Calculated properties

| formula | case | method | remark | ¹⁷O NMR quadrupolar coupling parameter C_Q [MHz] |
|---|---|---|---|---|
| InGaZnO4 (amorphous) | O atom (bonded to 1 In and 2 Ga; 2.63 Å from the defect) at interstitial H (charge -1; as H on metal; nearest metals Zn at 1.6 Å, Zn at 1.8 Å, Ga at 2.6 Å, Zn at 2.7 Å and In at 3.2 Å) | HSE06 on r2SCAN geometries | such values missed their lab check; a learned potential made the glass; usually not the lowest form at this charge | 6.59 |